Task: estimate the BEEF-vdW on rescaled rev-vdW-DF2 geometries result for C54-TiSi<sub>2</sub>(131), Si/Ti termination, with O in a subsurface interstitial site (axes a < b < c, the most weakly bound atom of an adsorbed layer of 9.5 O atoms/nm² (7 per cell), with the others left on the surface, most stable site 2.15 to 4.3 Å deep) (remark: the same calculation in rev-vdW-DF2 missed its lab check on pure metals).
Answer: energy relative to adsorbed O 2.31 eV

Task: estimate the LAK with a full core hole on r2SCAN geometries result for an O atom (of a hydroxyl; neighbours In at 2.19 Å (which has 6 O), In at 2.20 Å (6 O), Zn at 2.27 Å (4 O); H at 0.981 Å; 0.98 Å from the defect) at interstitial H (charge +1; as a hydroxyl; nearest metals In at 2.6 Å, In at 2.6 Å, Zn at 2.8 Å, Ga at 3.0 Å and Ga at 3.0 Å) in InGaZnO<sub>4</sub> in a low-density amorphous state at 5.53 g/cm³ (remark: such values missed their lab check; a learned potential made the glass).
Answer: oxygen K-edge absorption threshold shift ΔE relative to the same atom in the absence of the defect 2.38 eV and O K-edge XANES centroid shift (same atom, with defect minus without) 0.75 eV

Task: estimate the ωB97M-V/C-PCM//B3LYP-D4 result for the breaking of the Si-Ge bond in a cluster model of SiGe, SiH<sub>2</sub>(GeH<sub>3</sub>)-GeH<sub>3</sub>, on reaction with NH<sub>2</sub>O⁻ in the aqueous phase (3 further explicit waters, etchant at 1 mol/L, associative path) (remark: this method missed its lab check; ωB97M-V's barriers for Ge and SiGe are far above those from measured etch rates).
Answer: ΔG‡ at 25 °C (maximum rise in G from the reactants or any prior minimum) 33.1 kJ mol⁻¹ and log10 k (Eyring, per bond, k in s⁻¹, 25 °C, 1 M etchant) 7.0

Q: What does r2SCAN+rVV10 give for a short-circuited Ru(0001)/HfO<sub>2</sub>(111)/Ru(0001) capacitor with a polar Pca2_1 film (6 cation planes thick, hcp Ru strained to fit the film, abrupt single-domain model, polarization counted from cubic fluorite, with 1/2 H added for each outermost cation at its top interface, polarized toward the top interface, at the interface that the polarization points toward) (remark: not checked against measurements)?
A: The areal density of contacts between hafnium in the film and ruthenium in the electrode is 31.2 per nm², the shortest Hf(film)–Ru(electrode) distance is 3.02 Å and the ⟨d⟩ of Hf(film)–Ru(electrode) contacts is 3.44 Å.

Q: What does r2SCAN on HSE06 geometries give for mercury on a lattice site (HgGe) in germanium (at the measured lattice, charge -1, spin 1/2, about Cs symmetry) (remark: probably depends on the cell's size; sensitive to the k-mesh)?
A: The integrated spin density summed over all Ge sites is 0.91 electrons and the integrated spin density summed over all Hg sites is 0.09 electrons.

Task: estimate the DFT-r2SCAN result for N at a vacancy of Cu near Cu on Al's site in Cu<sub>2</sub>Al<sub>3</sub> (space group #164) (replacing one 1a Al atom) (remark: may depend on the cell's size).
Answer: distance from the N defect atom to the nearest Cu site of the perfect lattice 1.05 Å

Task: estimate the DFT-r2SCAN result for missing O atom near the interface of amorphous HfO<sub>2</sub> with amorphous Al<sub>2</sub>O<sub>3</sub> (5.0 Å into the amorphous Al2O3 from interface 1, at a site bonded to 3 Al) (remark: one site in one model; a metastable level in HSE06; includes a wider rearrangement of the stack; not converged with the cell's size; an unsure charge correction; the same calculation in HSE06 missed its lab check).
Answer: (+1/0) charge transition level above the VBM of amorphous HfO<sub>2</sub> 2.49 eV

Q: What does LAK with a full core hole on r2SCAN geometries give for an O atom (of a hydroxyl; neighbours Ga at 1.87 Å (which has 4 O), Ga at 1.94 Å (5 O); H at 0.990 Å; 0.99 Å from the defect) at interstitial H (charge +1; as a hydroxyl; nearest metals Zn at 2.3 Å, Ga at 2.4 Å, Zn at 2.5 Å, Ga at 2.6 Å and Zn at 3.1 Å) in amorphous 1:1:4 indium-gallium-zinc oxide (1 eV broadening, energy scale calibrated to ZnO's measured peak) (remark: such values missed their lab check; a learned potential made the glass; includes a lasting rearrangement of the glass)?
A: The O K-edge onset energy (σ = 0.25 Mb) is 534.22 eV, the O K-edge XAS centroid (528–548 eV) is 539.92 eV, the position of the 1st of 2 absorption peaks at the O K edge is 536.9 eV and the O K-edge XAS peak position (peak 2 of 2) is 539.5 eV.

Task: estimate the r2SCAN-D4//ωB97X-D3(BJ) result for the gas-phase protolysis Ti(N(CH3)2)2Cl2 + HCl → Ti(N(CH3)2)Cl3 + HN(CH3)2 (remark: the same calculation in ωB97M-V missed its lab check on activation energies).
Answer: Δ‡H at 298 K (singlet PES, referenced to separated reactants) -28.6 kJ mol⁻¹

Task: estimate the DFT-r2SCAN result for CuBe (space group #221) (in shear on (112) along [-1-11], other stresses relaxed).
Answer: separation of the neighboring copper atoms pulled apart most when sheared to 0% strain 2.672 Å, separation of the neighboring copper atoms pulled apart most when sheared to 1.4% strain 2.695 Å, separation of the neighboring copper atoms pulled apart most when sheared to 3.5% strain 2.731 Å, separation of the neighboring copper atoms pulled apart most when sheared to 7% strain 2.794 Å, separation of the neighboring copper atoms pulled apart most when sheared to 10.5% strain 2.858 Å and separation of the neighboring copper atoms pulled apart most when sheared to 12.2% strain 2.890 Å

Task: estimate the PBEsol on HSE06 geometries result for interstitial hydrogen paired with a substitutional oxygen impurity at the phosphorus site (H<sub>i</sub>–O<sub>P</sub>) in gallium monophosphide (charge +1, spin 1/2, about Cs symmetry, nucleus: Ga with 4 P at 2.35 to 2.36 Å, 3.73 Å from the atom with the most spin, mean of 2 alike) (remark: this charge is never the stable one).
Answer: local spin population from Voronoi analysis 0.019 electrons

Task: estimate the r2SCAN on HSE06 geometries result for Al on Zr's site next to La on Zr's site in monoclinic ZrO2 (space group P21/c) (charge -1, spin 1/2, about C1 symmetry, nucleus: La with 7 O at 2.24 to 2.52 Å, part of the defect, 2.5 Å from the atom with the most spin) (remark: this charge is never the stable one).
Answer: local spin population from Voronoi analysis 0.014 electrons